YSnNbO6 (P21/c) was studied in r2SCAN, where its net magnetic moment equals 0.00 μB/atom.

Within r2SCAN, Li₃Ga₄AsTe₆ (R3) is found to have a net magnetic moment of 0.00 μB/atom.

Within r²SCAN+rVV10, Y₃CoSi₅ (P-62m) (remark: the magnetic order is undecided) is found to have a net magnetic moment of 0.00 μB/atom.

Within r2SCAN, Li₂AgIn₄Rh₅F₃₀ (P-3) is found to have a net magnetic moment of 0.00 μB/atom.

NaAsS₂ (C2/c) was studied in r2SCAN, where its net magnetic moment equals 0.00 μB/atom.

NiPt3Si4 (Pm) was studied in r2SCAN, where its net magnetic moment equals 0.00 μB/atom.

CdGa₂₄PbAs₂₆ (R3) was studied in r²SCANh, where its net magnetic moment equals 0.00 μB/atom.

Heusler Co2NbAl (Fm-3m) was studied in r2SCAN, where its net magnetic moment equals 0.50 μB/atom. When it is measured, the saturation moment per atom is 0.338 μB (at 4.2 or 5 K).

Within r2SCAN, vanadium antimonate (VSbO₄) (C2/c) is found to have a net magnetic moment of 0.00 μB/atom.

Within r2SCAN, Na₈SnO₆ (R-3) is found to have a net magnetic moment of 0.00 μB/atom.

TiTaC (P2₁/m) was studied in r2SCAN, where its net magnetic moment equals 0.00 μB/atom.

Na₃Li₁₂MgV₁₅SiO₄₈ (P1) was studied in r2SCAN, where its net magnetic moment equals 0.00 μB/atom.

Ca3Y2Te6 (C2/m) was studied in r²SCAN+rVV10, where its net magnetic moment equals 0.00 μB/atom.

Ag₃Ga₃Te₂O₁₂ (Ia-3d) was studied in r2SCAN, where its net magnetic moment equals 0.00 μB/atom.

AuSbTe (Pnma) was studied in r2SCAN, where its net magnetic moment equals 0.00 μB/atom.

RbPtCu₅AlAs₂ (P3m1) was studied in r2SCAN, where its net magnetic moment equals 0.00 μB/atom.